r2SCAN+rVV10 gives SiHMe3 adsorbed on hydroxylated monoclinic HfO2(-111), with 2.3 terminal OH and 2.3 bridging OH per nm² (adsorbed without dissociation, 0.76/nm²) a shortest bond from adsorbate H to surface Hf of 2.17 angstrom, a largest Si-H bond length change, adsorbed minus free molecule of 0.025 angstrom and a largest Si-C bond length change, adsorbed minus free molecule of -0.012 angstrom.